Crystal & Space group & Method & Remark & Highest phonon wavenumber at q = 0 (without LO–TO splitting) [cm-1] \\
\hline
intermetallic SrLaPd6Au4 & Immm & MACE-MPA-0 (machine-learned potential) & without LO-TO splitting & 204 \\
intermetallic MgLaAgAu & R3m & PBEsol & without LO-TO splitting & 242 \\